Computed values

| compound | case | method | remark | isotropic ¹⁷⁷Hf hyperfine coupling a [MHz] | axial ¹⁷⁷Hf hyperfine coupling b (A∥ = a + 2b) [MHz] |
|---|---|---|---|---|---|
| m-HfO2 | F_O–H_i center, charge -1, spin 1/2, on the O site with 3 Hf at a mean 2.08 Å, about C1 symmetry, nucleus: Hf with 6 O at 2.10 to 2.20 Å and 1 F at 2.19 Å, with the most spin | PBEsol on HSE06 geometries | hardly checked against measurements for such a metal; this charge is never the stable one; the orbital term is left out, and may be large; the isotropic part lacks core polarization | 1.11 | 6.30 |